First-principles data

| Formula | Theory | Dipole potential step across the interface [eV] |
|---|---|---|
| Pt2Ge3(100) (Pnma) grown on CdS(10-10) (P63mc) | r2SCAN+rVV10 | -0.16 |
| SiB3(010) (Imma) grown on BaF2(110) (Fm-3m) | r2SCAN+rVV10 | 2.86 |
| ZrAl3(101) (I4/mmm) grown on Y3Al5O12(110) (Ia-3d) | r2SCAN+rVV10 | 1.99 |
| Ge2Sb2Te5(0001) (P-3m1) grown on Bi4Te3(10-14) (R-3m) | r2SCAN+rVV10 | 0.37 |
| F-43m ZnTe(110) on Pnma LaYO3(001) | r2SCAN+rVV10 | 1.16 |
| NbP(001) (I41md) grown on Ga2Te5(101) (I4/m) | r2SCAN+rVV10 | -0.46 |
| IrO2(100) (P42/mnm) grown on SiO2(101) (I-42d) | r2SCAN+rVV10 | -0.19 |
| R-3m Ge4As2Te7(0001) on Pnma YScO3(110) | r2SCAN+rVV10 | 0.64 |